Simulation summary

compound, case, theory, remark, "Hf 4f7/2 binding energy (referenced to the vacuum level of the adsorbate-free surface, calibrated to one measured line) [eV]"
bare monoclinic HfO2(-111), "Hf atom (bonded to 4 I, and to 2 O of the surface) of intact adsorbed HfI4, coverage 0.76 per nm²", PBEsol ΔSCF on r²SCAN+rVV10 geometries, "its lab check passed, but had no case like this; its calibration, in a metal, may not carry over; less sure for a transition metal in a compound", 21.52